Q: What does HSE06//r2SCAN+rVV10 give for the reaction H(surface) + HF(g) → F(surface) + H2(g) on Ge(111):H, one H on each top Ge atom, after substituting F for 7.2 H per nm² (1.25 nm² cell) (remark: r2SCAN+rVV10 missed its lab check on metals)?
A: The ΔEr averaged over coverage from 0 to this value is -0.08 eV and the mean ΔE_rxn from 4.8 nm⁻² up to this coverage is 0.05 eV.

Q: What does r2SCAN give for an O vacancy holding one H in amorphous In-Si oxide (In:Si = 14:1) (charge +1, with H bonded to In at 1.87 Å, In at 2.10 Å, and 2.66 Å from the nearest O) (remark: a learned potential made the glass; this method's wavenumbers just missed their lab check)?
A: The highest hydrogen mode frequency, harmonic is 1399 cm⁻¹ and the Bader charge of H is -0.49 e.

Task: estimate the r2SCAN+rVV10 result for the band of the Si-O stretch of OH bonded to Ru and Si (one mode per cell) at the reacting site after the step O-Ru(EtCp)* + N2H4 → O-Ru(NHNH2)* + EtCpH (earlier: Ru(EtCp)(dmpd) binds at O-H and loses dmpd as Hdmpd; dmpd = 2,4-dimethylpentadienyl) on OH-terminated α-cristobalite SiO2(101) with 4.9 single Si-OH groups per nm² (1.6 nm² cell) (remark: the product may have lower forms).
Answer: average length of the bonds undergoing the stretching vibration 1.662 Å and longitudinal interatomic force constant (Cartesian IFC) of the bond 21.2 eV/Å²

Q: What does PBEsol give for Zn0.67Mg0.33O (wurtzite), Ca content 16.7% of cation sites (stress-free, one quasi-random Zn24Mg16Ca8O48 cell, uniform polarization reversal through the layered hexagonal structure) (remark: not checked against measurements)?
A: The E_reversed − E_initial (dopants fixed in place) is -3.3 meV per formula unit and the spontaneous polarisation along c, taken as half the switched charge is 71.8 μC cm⁻².